Calculated properties

We ran ωB97M-V/SMD//B3LYP-D4 on the second transition state in the aqueous cleavage of the Si-O bond of Si(OH)2F-OH by water (helped by H3PO4) (3 further explicit waters, etchant at 1 mol/L, associative path; at this point: 2 H transfers) and found that its Wiberg bond index of the Si–O bond to the leaving group is 0.64, its IAO net charge q(Si) of the central atom is 1.93 e and its IAO partial charge of the leaving oxygen atom is -0.85 e. When H interstitial near the interface between Al2O3 and In-terminated InAs(001) (4.5 Å into the amorphous Al2O3 from interface 2, the lower cation-terminated (001) face of InAs against Al2O3, bonded to 1 O at charge +1, bonded to 2 Al at charge -1) is calculated with HSE (remark: one site in one model; one charge is only metastable; includes a wider rearrangement of the stack; not converged with the cell's size; its depth differs with its charge; this method missed its lab check; includes rebonding), the 1D configuration coordinate offset ΔQ, charge states +1/-1 is 18.5 amu^½ Å. When an O atom (bonded to 1 In and 3 Zn; 3.05 Å from the defect) at an O vacancy (charge +2; the missing O was bonded to 4 Zn; nearest metals Zn at 2.1 Å, Zn at 2.4 Å, Zn at 2.5 Å, Zn at 3.1 Å and Zn at 3.2 Å) in amorphous InZnO_x (In/Zn = 1/5) is calculated with r²SCAN (remark: such values missed their lab check; a learned potential made the glass; includes a lasting rearrangement of the glass), the ¹⁷O quadrupole coupling C_Q (eQV_zz/h) is -3.02 MHz and the ηQ is 0.85. We ran HSE on Ni on Al's site in wurtzite AlN in P63mc (charge +1, spin 1, about C3v symmetry, nucleus: Al with 4 N at 1.87 to 1.94 Å, 3.13 Å from the atom with the most spin, mean of 3 alike) (remark: may be spin-contaminated; the isotropic part lacks core polarization) and found that its smallest-magnitude principal component of A(²⁷Al) is 6.83 MHz, its principal ²⁷Al hyperfine coupling of second-largest magnitude is 7.15 MHz and its ²⁷Al principal hyperfine constant Aii (largest in magnitude) is 8.56 MHz. When the reaction Si-O + CH3OH → Si-OCH3 + H-O of one molecule with one Si-O bond in BPSG (Si28B6P4O75 model, Si:B:P = 14:3:2) (for one representative 1.6 Å Si–O bond, attacked Si coordinated by 4 O, leaving O by 2 Si, Si–O–Si angle 138°) is calculated with transition-state theory on r²SCAN+rVV10 (remark: not checked against measurements; the glass is a bond-switching model; a higher saddle may lie on the way; no tunnelling or back reaction), the decadic logarithm of the kinetic prefactor in s⁻¹ with the zero-point vibrational term at 25 °C is 14.7, the log10 rate coefficient (s⁻¹, molecule already at the bond, 400 °C) is 1.7, the lg r at 400 °C (reaction frequency r per bond in s⁻¹, gas uptake equilibrated at 1 bar) is -9.1, the decadic logarithm of the kinetic prefactor in s⁻¹ with the zero-point vibrational term at 400 °C is 13.6, the log10 rate coefficient (s⁻¹, molecule already at the bond, 900 °C) is 6.4 and the lg r at 900 °C (reaction frequency r per bond in s⁻¹, gas uptake equilibrated at 1 bar) is -3.5. We ran HSE06-D3(BJ)//r²SCAN+rVV10 on the reaction SiH3* → SiH2* + H* (further dissociation; following SiH3(NiPr2) → SiH3* + NiPr2*; the grafted Si is bonded to one O of the surface) on bare monoclinic HfO2(-111) (1.31 nm² cell) (remark: not checked against measurements) and found that its Ea is 0.74 eV and its reverse barrier is 0.10 eV. When a single Mg adatom at a square-microfacet (A-type) step on the Os(0001) surface is calculated with transition-state theory on r²SCAN+rVV10 (remark: this method missed its lab check on barriers), the single-path rate of adatom descent at the step via the hopping mechanism at 25 °C is 1.8e+10 s⁻¹ and the single-path rate of adatom descent at the step via the hopping mechanism at 100 °C is 5e+10 s⁻¹. We ran GGA-PBEsol on the band of the bend of OH bonded to Si (mixed with the antisymmetric Si-O stretch of O bonded to two Si; the higher in wavenumber of 2 such; one mode per cell) at the reacting site after the step O-SiMe3* + SiH(NMe2)3 → O-SiH(NMe2)2* + SiMe3(NMe2) (earlier: SiMe3(NMe2) binds at O-H and loses NMe2 as HNMe2) on hydroxylated α-cristobalite SiO2(101) (single silanols, 4.9 OH/nm²) (1.6 nm² surface cell) (remark: not checked against measurements; the product may have lower forms; rough, from few k-points) and found that its integrated IR absorption intensity per cell, summed over both in-plane polarisations is 23 km/mol. When the band of the Ge-H stretch of GeH bonded to three Si (2 modes per cell) at the reacting site before the step H* + H* → H2(g) (at two neighbouring top atoms (Ge-H and Ge-H)) on H-covered Si(111) surface (1.2 nm² surface cell) is calculated with GGA-PBEsol (remark: not checked against measurements; rough, from few k-points), the integrated IR absorption intensity per cell, summed over both in-plane polarisations is 0.0 km/mol. When thermal ALD of TiSi2 on Si/Ti-terminated C54-TiSi2(131) (axes a < b < c) from Ti(CH3)2Cp2, then SiH3CH3 (doses: 10 Pa for 2 s then 100 Pa for 10 s, with 5 s purges) is calculated with a mean-field microkinetic model on r²SCAN+rVV10//rev-vdW-DF2 (worse than guessing on published processes) (remark: this model missed its lab check; the model has no sink for the precursor's carbon, so any that stays limits growth; saturation is unsure, as dense layers rebuild the surface; no growth of TiSi2, with solid C favoured; that may be false, as this functional puts deposition too far uphill), the net Si GPC at 100 °C is 0.011 atoms/nm², the net Ti GPC at 100 °C is 0.00 atoms/nm², the net Si GPC at 200 °C is 0.00 atoms/nm², the net Ti GPC at 200 °C is 0.00 atoms/nm², the net Si GPC at 400 °C is 0.00 atoms/nm² and the net Ti GPC at 400 °C is 0.00 atoms/nm². We ran RPBE on In at the Σ7 (321)[-111] symmetric tilt grain boundary in fcc Cu (one solute atom per 0.96 nm²) (remark: only its sign in r2SCAN was checked against measurements) and found that its Rice-Wang ΔW_sep per solute, no solute migration to a better surface site after cleavage (< 0 embrittling) is -0.32 eV. When the gas-phase protolysis MoOF4 + CH3CH(CH3)OH → MoO(CH3CH(CH3)O)F3 + HF is calculated with ωB97X-D3(BJ), the 298 K reaction entropy at 1 bar is -27.4 J/(mol K) and the zero-point vibrational energy contribution to the heat of reaction is -5.9 kJ/mol. When the reaction MoCp2* → Mo(Cp)* + (Cp)* on Si-terminated hexagonal MoSi2(10-11) is calculated with optB88-vdW//rev-vdW-DF2 (remark: the same calculation in rev-vdW-DF2 missed its lab check; the surface itself rearranges), the forward activation barrier from the adsorbed reactant is 1.07 eV. When an In atom (neighbours O at 2.10, 2.11, 2.15 and 2.19 Å; nearest metal In at 3.26 Å; 2.07 Å from the defect) with the most spin in its sphere at an O vacancy with one H 2.9 Å away (charge 0; as H on metal; the missing O was bonded to 3 In and 1 Zn; the metals nearest to the vacant site are In at 2.1 Å, In at 2.2 Å, Zn at 2.3 Å, In at 2.3 Å and In at 3.6 Å) in a-InGaZnO (In:Ga:Zn = 4:1:1) is calculated with LAK on r²SCAN geometries (remark: a learned potential made the glass; it may ionize in a larger cell; this form is never the stable one in HSE06), the s contribution to the local spin moment in the PAW sphere is 0.099 electrons, the p-electron spin moment of the atom within its PAW sphere is 0.052 electrons and the d-orbital spin population in the atom's PAW sphere is 0.004 electrons. When an O vacancy near the interface of nitrided SiO2 on 4H-SiC(11-20) (within a-SiO2, 3.4 Å beyond interface 1, first shell of 2 Si) is calculated with HISS (remark: one site in one model; one charge is only metastable; the same calculation in HSE06 missed its lab check), the (+2/0) charge transition level above the VBM of 4H-SiC is -0.05 eV and the (+1/0) charge transition level above the VBM of 4H-SiC is -0.63 eV. We ran HSE on a near-interface Si vacancy bearing 3 H atoms in the Si2N2O/Si(001) stack (distance from interface 1 into the Si: 3.5 Å) (remark: one site in one model; an unsure charge correction; a broken-symmetry spin state; this method missed its lab check) and found that its Fermi energy relative to the Si VBM at which charge states +2 and +1 are equally stable is 0.19 eV.